Relaxed structures from a DFT study of Cu on Ga's site at the Ga core of the Lomer edge dislocation in GaAs (F-43m)

They can include metastable forms and reference structures, such as a clean host or a free molecule. Learned potentials proposed many of the starting structures, and made any amorphous part.

The defect in the dipole's cell (As280CuGa279), relaxed in r2SCAN:
560
Lattice="19.9079 -20.1493 -2.0116 19.9108 20.1493 1.9971 0 0 16.0337" pbc="T T T"
Ga 19.952 -18.004 -0.008
As 22.044 -16.564 -0.009
As 18.075 -16.513 -0.009
Ga 24.432 -12.287 -0.015
Ga 20.436 -12.247 -0.012
Ga 16.544 -12.143 -0.01
Ga 12.631 -11.981 -0.007
As 26.508 -10.882 -0.012
As 22.452 -10.814 -0.013
As 10.614 -10.677 -0.006
As 14.637 -10.68 -0.01
As 18.526 -10.749 -0.013
Ga 8.616 -6.704 0.007
Ga 12.607 -6.69 0.003
Ga 16.472 -6.541 -0.02
Ga 20.356 -6.473 -0.01
Ga 24.368 -6.466 -0.011
Ga 28.463 -6.377 -0.012
Ga 32.58 -6.377 -0.013
As 10.607 -5.413 0.035
As 6.722 -5.239 0.005
As 14.473 -5.191 -0.028
As 18.342 -5.031 -0.011
As 22.307 -5.025 -0.01
As 26.349 -4.975 -0.011
As 34.694 -4.974 -0.014
As 30.522 -4.854 -0.012
Ga 9.405 -1.204 0.044
Ga 11.831 -1.227 0.045
Ga 5.555 -0.82 0
Ga 15.669 -0.817 -0.006
Ga 1.545 -0.741 -0.001
Ga 19.681 -0.741 -0.009
Ga 23.721 -0.699 -0.01
Ga 37.327 -0.698 -0.015
Ga 27.815 -0.622 -0.011
Ga 33.235 -0.622 -0.013
As 19.555 -19.404 1.996
Ga 18.292 -15.096 1.995
Ga 22.256 -15.138 1.995
As 20.325 -13.668 1.995
As 24.344 -13.735 1.994
As 16.477 -13.521 1.995
Ga 18.52 -9.352 1.991
Ga 22.451 -9.369 1.993
Ga 26.495 -9.392 1.993
Ga 30.522 -9.399 1.992
Ga 10.615 -9.338 2
Ga 14.632 -9.342 2
As 8.595 -8.039 2.009
As 12.629 -8.03 2.004
As 16.566 -7.921 1.986
As 20.466 -7.899 1.994
As 24.458 -7.928 1.993
As 28.507 -7.874 1.992
Ga 10.61 -4.039 2.007
Ga 6.836 -3.869 2.004
Ga 14.382 -3.863 1.999
Ga 18.152 -3.623 1.996
Ga 22.122 -3.595 1.994
Ga 26.215 -3.519 1.993
Ga 34.83 -3.519 1.991
Ga 30.522 -3.361 1.992
As 8.784 -2.524 2.008
As 12.431 -2.522 2.02
As 5.118 -2.214 2.002
As 16.104 -2.212 1.996
As 20.041 -2.147 1.995
As 24.052 -2.118 1.994
As 36.993 -2.117 1.989
As 28.219 -2.024 1.993
As 32.828 -2.024 1.991
Ga 8.184 1.915 2.004
Ga 13.052 1.915 1.998
Ga 4.056 2.1 2.003
Ga 17.176 2.099 1.996
Ga 21.187 2.143 1.995
Ga 25.126 2.202 1.995
Ga 35.925 2.205 1.989
Ga 28.792 2.678 1.992
Ga 32.26 2.679 1.991
As 10.615 3.111 2
As 6.241 3.47 2.002
As 14.992 3.473 1.999
As 19.095 3.584 1.997
As 23.065 3.632 1.995
As 26.768 3.928 1.993
As 34.282 3.93 1.991
As 30.525 4.274 1.992
Ga 8.598 7.721 1.999
Ga 12.633 7.721 1.999
Ga 16.71 7.867 1.997
Ga 20.7 7.896 1.996
Ga 24.593 8 1.993
Ga 28.51 8.167 1.992
As 10.615 9.246 1.999
As 14.63 9.268 1.999
As 18.688 9.337 1.998
As 22.608 9.391 1.995
As 26.499 9.462 1.993
Ga 24.636 13.574 1.997
Ga 16.765 13.681 1.997
Ga 20.773 13.672 1.996
As 18.825 15.123 1.996
As 22.787 15.11 1.996
Ga 19.951 -18.003 4
As 22.044 -16.563 4
As 18.074 -16.512 4
Ga 24.432 -12.287 4.003
Ga 20.435 -12.244 4.001
Ga 16.55 -12.148 4.002
Ga 12.632 -11.983 4.003
As 26.508 -10.882 3.998
As 22.452 -10.813 4.001
As 10.615 -10.681 4.004
As 14.643 -10.688 4.002
As 18.525 -10.745 4.001
Ga 8.626 -6.686 4.005
Ga 12.598 -6.68 4.002
Ga 16.492 -6.565 4.001
Ga 20.362 -6.475 3.999
Ga 24.371 -6.467 3.998
Ga 28.464 -6.377 3.997
Ga 32.58 -6.377 3.996
As 10.608 -5.377 4.004
As 6.721 -5.234 4.005
As 14.5 -5.226 4.002
As 18.349 -5.037 4
As 22.312 -5.026 3.999
As 26.351 -4.975 3.997
As 34.693 -4.975 3.995
As 30.523 -4.854 3.996
Ga 9.392 -1.239 4.004
Ga 11.825 -1.234 4.003
Ga 5.552 -0.82 4.006
Ga 15.671 -0.822 4.001
Ga 1.541 -0.742 4.007
Ga 19.684 -0.743 4
Ga 23.722 -0.7 3.999
Ga 37.324 -0.698 3.994
Ga 27.815 -0.622 3.997
Ga 33.233 -0.621 3.995
As 7.746 0.53 4.006
As 13.475 0.532 4.002
As 3.676 0.696 4.007
As 17.548 0.696 4
As 21.58 0.743 3.999
As 25.619 0.814 3.999
As 35.43 0.817 3.994
As 29.281 1.341 3.997
As 31.769 1.342 3.996
Ga 10.615 4.636 4.004
Ga 6.402 4.915 4.005
Ga 14.83 4.914 4.002
Ga 18.881 5.007 4
Ga 22.846 5.047 3.999
Ga 26.678 5.301 3.997
Ga 34.373 5.304 3.995
Ga 30.526 5.574 3.996
As 8.58 6.218 4.004
As 12.65 6.216 4.003
As 16.794 6.415 4.002
As 20.811 6.474 4
As 24.661 6.622 3.996
As 28.515 6.832 3.996
As 32.536 6.834 3.994
Ga 14.641 10.758 4.002
Ga 18.686 10.783 4.001
Ga 22.606 10.783 3.999
Ga 26.504 10.799 4.002
As 16.678 12.222 4.002
As 20.67 12.249 4
As 24.559 12.207 4
As 12.628 12.276 4.003
Ga 22.98 16.523 4
Ga 19.012 16.554 4.001
As 21.094 18.002 4
As 19.558 -19.404 6.005
Ga 18.295 -15.097 6.006
Ga 22.262 -15.142 6.007
As 20.33 -13.671 6.006
As 24.355 -13.745 6.008
As 16.479 -13.522 6.008
Ga 18.52 -9.351 6.011
Ga 22.449 -9.365 6.004
Ga 26.496 -9.392 6.002
Ga 30.523 -9.4 6.001
Ga 10.615 -9.338 6.007
Ga 14.631 -9.341 6.004
As 8.595 -8.039 6
As 12.628 -8.03 6.001
As 16.566 -7.92 6.016
As 20.464 -7.897 6.006
As 24.458 -7.927 6.003
As 28.508 -7.874 6.001
Ga 10.61 -4.038 6.001
Ga 6.836 -3.869 6.005
Ga 14.382 -3.863 6.006
Ga 18.152 -3.623 6.004
Ga 22.122 -3.595 6.003
Ga 26.215 -3.519 6.001
Ga 34.83 -3.519 6
Ga 30.522 -3.361 6.001
As 8.784 -2.523 6
As 12.432 -2.522 5.986
As 5.118 -2.214 6.01
As 16.104 -2.212 6.005
As 20.041 -2.147 6.004
As 24.052 -2.118 6.003
As 36.993 -2.117 5.998
As 28.219 -2.024 6.001
As 32.828 -2.024 6
Ga 8.184 1.915 6.007
Ga 13.052 1.915 6.006
Ga 4.055 2.1 6.011
Ga 17.176 2.099 6.004
Ga 21.187 2.143 6.004
Ga 25.126 2.202 6.003
Ga 35.925 2.206 5.998
Ga 28.792 2.679 6.001
Ga 32.26 2.68 6
As 10.615 3.111 6.008
As 6.241 3.47 6.009
As 14.992 3.473 6.005
As 19.095 3.584 6.004
As 23.065 3.633 6.004
As 26.768 3.929 6.002
As 34.282 3.931 5.999
As 30.526 4.276 6.001
Ga 8.598 7.721 6.009
Ga 12.632 7.722 6.007
Ga 16.709 7.867 6.006
Ga 20.698 7.896 6.004
Ga 24.588 7.994 6.003
Ga 28.51 8.164 6.002
As 10.615 9.246 6.008
As 14.629 9.268 6.006
As 18.688 9.337 6.005
As 22.606 9.39 6.003
As 26.495 9.452 6.003
Ga 24.638 13.578 6.003
Ga 16.764 13.681 6.007
Ga 20.773 13.672 6.005
As 18.824 15.122 6.005
As 22.785 15.11 6.004
Ga 19.963 -18.004 8.009
As 22.06 -16.571 8.011
As 18.082 -16.515 8.01
Ga 24.432 -12.285 8.008
Ga 20.436 -12.245 8.011
Ga 16.544 -12.142 8.012
Ga 12.631 -11.981 8.012
As 26.509 -10.882 8.006
As 22.452 -10.812 8.008
As 10.614 -10.677 8.013
As 14.637 -10.679 8.013
As 18.526 -10.748 8.014
Ga 8.617 -6.703 8.002
Ga 12.607 -6.69 8.002
Ga 16.472 -6.541 8.022
Ga 20.355 -6.471 8.009
Ga 24.369 -6.466 8.007
Ga 28.463 -6.377 8.005
Ga 32.581 -6.377 8.005
As 10.607 -5.412 7.974
As 6.722 -5.238 8.004
As 14.474 -5.192 8.032
As 18.342 -5.031 8.012
As 22.308 -5.025 8.008
As 26.35 -4.974 8.006
As 34.694 -4.974 8.004
As 30.522 -4.854 8.005
Ga 9.406 -1.202 7.964
Ga 11.832 -1.228 7.962
Ga 5.556 -0.82 8.012
Ga 15.669 -0.817 8.008
Ga 1.545 -0.741 8.015
Ga 19.681 -0.74 8.008
Ga 23.721 -0.699 8.007
Ga 37.327 -0.698 8.002
Ga 27.815 -0.622 8.006
Ga 33.235 -0.621 8.004
As 7.743 0.54 8.015
As 13.481 0.534 8.006
As 3.681 0.697 8.016
As 17.548 0.698 8.008
As 21.58 0.743 8.008
As 25.619 0.814 8.008
As 35.432 0.818 8.002
As 29.282 1.341 8.005
As 31.77 1.342 8.004
Ga 10.621 4.638 8.011
Ga 6.416 4.899 8.023
Ga 14.831 4.911 8.012
Ga 18.882 5.007 8.009
Ga 22.847 5.047 8.009
Ga 26.679 5.301 8.007
Ga 34.375 5.304 8.004
Ga 30.527 5.575 8.005
As 8.585 6.216 8.013
As 12.653 6.218 8.01
As 16.795 6.414 8.009
As 20.812 6.474 8.008
As 24.662 6.622 8.009
As 28.516 6.832 8.007
As 32.537 6.834 8.005
Ga 14.64 10.756 8.011
Ga 18.686 10.781 8.01
Ga 22.606 10.782 8.007
Ga 26.504 10.799 8.003
As 16.677 12.221 8.011
As 20.669 12.248 8.009
As 24.559 12.207 8.005
As 12.629 12.276 8.012
Ga 22.98 16.523 8.008
Ga 19.013 16.554 8.01
As 21.094 18.002 8.009
As 8.796 -2.57 9.929
As 19.585 -19.408 10.013
Ga 18.295 -15.097 10.013
Ga 22.263 -15.141 10.012
As 20.331 -13.673 10.013
As 24.353 -13.742 10.011
As 16.478 -13.522 10.015
Ga 22.448 -9.364 10.012
Ga 26.495 -9.391 10.01
Ga 30.522 -9.4 10.009
Ga 10.615 -9.334 10.017
Ga 14.622 -9.331 10.017
Ga 18.516 -9.348 10.017
As 8.601 -8.026 10.017
As 12.62 -8.014 10.018
As 16.561 -7.916 10.022
As 20.462 -7.895 10.014
As 24.457 -7.926 10.011
As 28.507 -7.874 10.01
Ga 10.617 -4.093 9.969
Ga 6.815 -3.886 10.014
Ga 14.309 -3.784 10.025
Ga 18.129 -3.614 10.013
Ga 22.113 -3.592 10.011
Ga 26.211 -3.519 10.01
Ga 34.833 -3.519 10.008
Ga 30.522 -3.36 10.009
As 12.314 -2.457 9.989
As 5.126 -2.209 10.021
As 16.084 -2.191 10.023
As 20.028 -2.146 10.013
As 24.047 -2.118 10.011
As 36.998 -2.117 10.007
As 28.218 -2.025 10.01
As 32.83 -2.023 10.008
Ga 8.251 1.902 10.024
Ga 13.078 1.874 10.044
Ga 4.08 2.099 10.02
Ga 17.175 2.101 10.014
Ga 21.187 2.143 10.013
Ga 25.127 2.202 10.012
Ga 35.93 2.205 10.006
Ga 28.794 2.678 10.01
Ga 32.262 2.679 10.008
As 10.64 3.114 10.011
As 6.276 3.445 10.03
As 14.991 3.468 10.012
As 19.096 3.584 10.011
As 23.065 3.632 10.013
As 26.77 3.927 10.011
As 34.286 3.929 10.008
As 30.528 4.274 10.009
Ga 8.6 7.721 10.017
Ga 12.633 7.719 10.016
Ga 16.709 7.864 10.015
Ga 20.699 7.895 10.013
Ga 24.592 8 10.012
Ga 28.51 8.166 10.011
As 10.616 9.246 10.016
As 14.63 9.266 10.015
As 18.687 9.335 10.014
As 22.607 9.39 10.012
As 26.499 9.462 10.012
Ga 24.637 13.575 10.008
Ga 16.765 13.681 10.015
Ga 20.773 13.672 10.014
As 18.825 15.123 10.014
As 22.787 15.11 10.012
Ga 19.963 -18.004 12.017
As 22.06 -16.572 12.013
As 18.082 -16.515 12.016
Ga 24.432 -12.285 12.014
Ga 20.436 -12.246 12.016
Ga 16.544 -12.143 12.018
Ga 12.63 -11.981 12.019
As 26.509 -10.882 12.014
As 22.452 -10.813 12.015
As 10.614 -10.677 12.02
As 14.636 -10.681 12.018
As 18.526 -10.749 12.017
Ga 8.634 -6.685 12.021
Ga 12.593 -6.663 12.019
Ga 16.462 -6.529 12.018
Ga 20.351 -6.468 12.016
Ga 24.366 -6.465 12.014
Ga 28.462 -6.376 12.013
Ga 32.58 -6.377 12.012
As 10.604 -5.358 12.02
As 6.724 -5.236 12.021
As 14.466 -5.172 12.019
As 18.337 -5.026 12.017
As 22.305 -5.023 12.016
As 26.348 -4.974 12.014
As 34.694 -4.975 12.012
As 30.522 -4.854 12.013
Ga 9.426 -1.538 12.022
Cu 12.011 -1.39 12.02
Ga 5.644 -0.836 12.023
Ga 15.647 -0.78 12.018
Ga 1.58 -0.744 12.024
Ga 19.68 -0.737 12.017
Ga 23.721 -0.698 12.015
Ga 37.341 -0.698 12.011
Ga 27.816 -0.622 12.014
Ga 33.24 -0.621 12.012
As 7.954 0.461 12.023
As 13.422 0.463 12.019
As 3.748 0.684 12.023
As 17.553 0.7 12.017
As 21.581 0.742 12.017
As 25.62 0.813 12.016
As 35.443 0.816 12.01
As 29.285 1.339 12.014
As 31.774 1.342 12.013
Ga 10.618 4.633 12.021
Ga 6.414 4.906 12.022
Ga 14.831 4.905 12.019
Ga 18.882 5.005 12.017
Ga 22.848 5.048 12.017
Ga 26.679 5.301 12.014
Ga 34.374 5.303 12.012
Ga 30.527 5.574 12.013
As 8.585 6.217 12.021
As 12.653 6.214 12.02
As 16.793 6.41 12.019
As 20.811 6.473 12.017
As 24.663 6.623 12.015
As 28.516 6.832 12.014
As 32.536 6.834 12.012
Ga 14.641 10.756 12.019
Ga 18.686 10.78 12.018
Ga 22.608 10.783 12.016
Ga 26.51 10.806 12.016
As 16.678 12.22 12.019
As 20.67 12.248 12.017
As 24.561 12.209 12.014
As 12.629 12.275 12.02
Ga 22.984 16.522 12.018
Ga 19.017 16.554 12.019
As 21.102 18.004 12.018
As 19.558 -19.404 14.021
Ga 18.295 -15.098 14.02
Ga 22.263 -15.143 14.017
As 20.331 -13.674 14.018
As 24.355 -13.746 14.014
As 16.478 -13.522 14.021
Ga 22.447 -9.364 14.018
Ga 26.495 -9.391 14.018
Ga 30.522 -9.4 14.017
Ga 10.615 -9.334 14.024
Ga 14.622 -9.331 14.02
Ga 18.516 -9.348 14.018
As 8.6 -8.026 14.025
As 12.62 -8.014 14.02
As 16.561 -7.916 14.014
As 20.462 -7.895 14.019
As 24.457 -7.927 14.018
As 28.507 -7.874 14.018
Ga 6.814 -3.887 14.029
Ga 14.308 -3.783 14.011
Ga 18.129 -3.615 14.021
Ga 22.113 -3.592 14.02
Ga 26.211 -3.519 14.018
Ga 34.833 -3.519 14.016
Ga 30.522 -3.36 14.017
As 5.125 -2.209 14.025
As 16.083 -2.192 14.013
As 20.027 -2.146 14.02
As 24.047 -2.119 14.019
As 36.998 -2.117 14.014
As 28.217 -2.025 14.018
As 32.83 -2.023 14.016
Ga 8.25 1.902 14.021
Ga 13.077 1.874 13.993
Ga 4.081 2.098 14.026
Ga 17.175 2.101 14.02
Ga 21.187 2.143 14.02
Ga 25.127 2.202 14.02
Ga 35.93 2.205 14.014
Ga 28.794 2.678 14.017
Ga 32.262 2.679 14.017
As 10.64 3.114 14.03
As 6.276 3.444 14.015
As 14.99 3.467 14.025
As 19.096 3.583 14.023
As 23.066 3.632 14.021
As 26.77 3.927 14.018
As 34.286 3.929 14.016
As 30.527 4.274 14.017
Ga 8.6 7.721 14.025
Ga 12.633 7.719 14.023
Ga 16.709 7.864 14.022
Ga 20.699 7.895 14.021
Ga 24.592 8 14.019
Ga 28.51 8.166 14.018
As 10.616 9.245 14.025
As 14.63 9.266 14.023
As 18.687 9.335 14.022
As 22.608 9.391 14.02
As 26.499 9.461 14.019
Ga 24.637 13.576 14.019
Ga 16.765 13.68 14.023
Ga 20.772 13.67 14.021
As 18.825 15.122 14.022
As 22.786 15.109 14.021
Ga 10.616 -4.095 14.073
As 8.796 -2.572 14.113
As 12.311 -2.457 14.052
As 7.742 0.54 16.03
As 13.481 0.533 16.031
As 3.681 0.697 16.031
As 17.548 0.698 16.026
As 21.58 0.742 16.024
As 25.619 0.814 16.024
As 35.432 0.817 16.018
As 29.282 1.34 16.022
As 31.77 1.341 16.021
Ga 10.621 4.638 16.03
Ga 6.416 4.898 16.021
Ga 14.831 4.911 16.025
Ga 18.882 5.007 16.026
Ga 22.847 5.048 16.024
Ga 26.679 5.301 16.022
Ga 34.374 5.303 16.02
Ga 30.527 5.574 16.021
As 8.585 6.216 16.029
As 12.653 6.218 16.03
As 16.795 6.414 16.028
As 20.812 6.474 16.026
As 24.663 6.623 16.023
As 28.516 6.832 16.022
As 32.536 6.834 16.02
Ga 14.64 10.756 16.027
Ga 18.686 10.781 16.026
Ga 22.608 10.783 16.024
Ga 26.51 10.806 16.022
As 16.678 12.22 16.027
As 20.67 12.248 16.026
As 24.561 12.209 16.024
As 12.629 12.276 16.028
Ga 22.983 16.521 16.024
Ga 19.017 16.554 16.025
As 21.101 18.004 16.024
